First-principles data

Crystal; Symmetry; Theory; Result
Ge2Sn3Si2C; Amm2; PET-MAD-S 1.6 (machine-learned potential); maximum phonon frequency at Γ (simulation cell) 520.3 cm⁻¹
CsKCa2Sb2; P4mm; r2SCAN meta-GGA; maximum phonon frequency at Γ (simulation cell) 225.8 cm⁻¹
AcSeBr; P4/nmm; r2SCAN meta-GGA; maximum phonon frequency at Γ (simulation cell) 179.0 cm⁻¹
AlClIBr; P1; rVV10; "maximum phonon frequency at Γ (simulation cell) 355.3 cm⁻¹; alloy formation enthalpy from the P1 parent compounds AlClBr2 and AlClI2 6.956 meV/atom"